First-principles data

crystal & case & method & ³³S nuclear quadrupole coupling constant [MHz] & nuclear quadrupole coupling asymmetry η & atomic spin population (Voronoi partitioning) [electrons] & s-orbital spin population in the atom's PAW sphere [electrons] & PAW-sphere p spin population of the atom [electrons] & d-projected spin magnetization within the atom's PAW sphere [electrons] \\
\hline
monoclinic HfO2 & tungsten on the hafnium site adjacent to sulfur on the oxygen site (W_Hf–S_O), charge 0, spin 1, on the O site with 3 Hf at a mean 2.08 Å, about C1 symmetry, nucleus: S with 1 W at 2.28 Å and 2 Hf at 2.39 to 2.53 Å, part of the defect, 2.28 Å from the atom with the most spin & HSE06 & 8.02 & 0.71 & 0.057 & -0.002 & -0.005 & 0.016 \\